First-principles data

We ran rVV10 on Nb<sub>2</sub>PdS<sub>6</sub> (space group C2/m) (external pressure of 2 GPa) and found that its calculated electronic band gap is 0.00 eV.
When Ni<sub>2</sub>MgO<sub>5</sub> (space group Cmcm) (FM ordering) is calculated with hybrid DFT (HSE06), the calculated electronic band gap is 0.00 eV.